ScZrCoZn (space group F-43m, cubic) by DFT (r2SCAN) => magnetic moment at the Sc site -0.26 Bohr magnetons, magnetic moment at the Zr site -0.27 Bohr magnetons, magnetic moment at the Co site 1.61 Bohr magnetons